DFT results

When the second transition state in the aqueous cleavage of the Ge-H bond of GeH(SiH3)2-H (a cluster model of SiGe) by OH⁻ with N(CH3)4⁺ (3 further explicit waters, etchant at 1 mol/L, its parts already together, direct path with no adduct; at this point: H transfer) is calculated with B3LYP-D4/C-PCM, the Ge–H_LG distance (LG: leaving group) is 3.400 Å and the absolute value of the imaginary frequency is 1096 cm⁻¹.
We ran ωB97X-D3(BJ) on the gas-phase oxidative addition Ru(dmbd)(CO)2 + GeH4 → RuH(GeH3)(dmbd)(CO)2 (dmbd: 2,3-dimethylbutadiene) (remark: the bond is only partly broken in the product) and found that its interatomic distance of the former Ge–H bond in the product is 2.03 Å, its Mayer bond index for the cleaved Ge-H bond in the product is 0.24, its new Ru–Ge bond length in the product is 2.48 Å, its Mayer bond order of the product's new ruthenium–germanium bond is 0.73, its new Ru–H bond length in the product is 1.63 Å and its Mayer bond order of the product's new ruthenium–hydrogen bond is 0.64.
When the intermediate in the aqueous cleavage of the Ge-H bond of GeH(GeH3)2-H (a cluster model of germanium) by NH2O⁻ (3 further explicit waters, etchant at 1 mol/L, associative path; at this point: adduct) is calculated with B3LYP-D4/C-PCM, the Ge–H_LG distance (LG: leaving group) is 1.549 Å, the d(Ge–O) of the new bond is 2.270 Å and the ∠(new ligand–central atom–leaving group) is 82 °.
We ran ωB97X-D3(BJ) on the transition structure for RhH(GeH₃)Cl(CO)₂ formation from RhCl(CO)₂ and GeH₄ by gas-phase oxidative addition (elementary reaction 2 of 2 in the spin-singlet route) and found that its Ge-H internuclear distance for the bond broken in going from reactants to products is 1.99 Å, its Mayer bond order (MBO) of the Ge–H bond cleaved during the reaction is 0.24, its Rh-Ge bond distance (bond that forms during the reaction) is 2.42 Å, its Mayer bond index of the Rh-Ge bond that the reaction creates is 0.71, its Rh-H bond distance (bond that forms during the reaction) is 1.60 Å and its Mayer bond index of the Rh-H bond that the reaction creates is 0.69.
We ran B3LYP-D4/C-PCM on the intermediate in the aqueous cleavage of the Ge-H bond of GeH2(SiH3)-H (a cluster model of SiGe) by NH2O⁻ (3 further explicit waters, etchant at 1 mol/L, associative path; at this point: adduct) and found that its Ge–H_LG distance (LG: leaving group) is 1.658 Å, its d(Ge–O) of the new bond is 2.201 Å and its ∠(new ligand–central atom–leaving group) is 175 °.